Calculated properties

Within DFT-PBEsol, Sc4CoCu3 (space group P4/mmm) is found to have a B_0 of 104 GPa.
the Mo-Ni-Cu compound MoNiCu₂ (space group P4mm) was studied in DFT-PBEsol, where its B_0 equals 208 GPa.
Hf₄TeS₃H₄Br₄ (space group R3m) was studied in PET-OMat-S+D3(BJ) (machine-learned potential), where its B_0 equals 43 GPa.
Within DFT-PBEsol, Ba₄AsSe₂ (space group Cmcm) is found to have a B_0 of 32 GPa.
ordered BaSe₀.₈Te₀.₂ (space group Immm) was studied in MACE-MPA-0 (machine-learned potential), where its B_0 equals 37 GPa.
the W-Ni compound WNi₃ (space group Pm-3n) was studied in DFT-HSE06, where its B_0 equals 271 GPa.
Within PET-MAD-S 1.6 (machine-learned potential), the Pt-Cu-Ag-Bi compound Pt₄CuAg₃Bi₈ (space group P-3m1) is found to have a B_0 of 72 GPa.
the Sc-Pt-Sn compound Sc₅Pt₄Sn (space group P4/mmm) was studied in PET-OMat-S (machine-learned potential), where its B_0 equals 106 GPa.
Within PET-OMat-S (machine-learned potential), the Sc-Pt-Au compound Sc₅PtAu₄ (space group P4/mmm) is found to have a B_0 of 106 GPa.
Within SevenNet-l3i5 (machine-learned potential), Lu₈O₈H₅F₃ (space group R3m) is found to have a B_0 of 129 GPa.
MgGaAlSe₃Te (space group P1) was studied in PET-OMat-S (machine-learned potential), where its B_0 equals 31 GPa.
Within EAM (force field), Co5Pd3 (space group I4/mmm) is found to have a B_0 of 183 GPa.
the Hf-Zn-Al-Ga compound HfZn₃Al₂Ga (space group C2/m) was studied in DFT-r2SCAN, where its B_0 equals 88 GPa.
Within DFT-PBEsol, the Ca-La-Rh compound Ca₂LaRh (space group Cmcm) is found to have a B_0 of 30 GPa.
Within DFT-HSE06, Al2B4AsP3Sb2 (space group Cm) is found to have a B_0 of 109 GPa.
Within DFT-PBEsol, La₂Fe₂CoPtB₄ (space group C222) (remark: doubtful: it relaxed to a cell whose proportions differ from the given one's by over 8%) is found to have a B_0 of 142 GPa.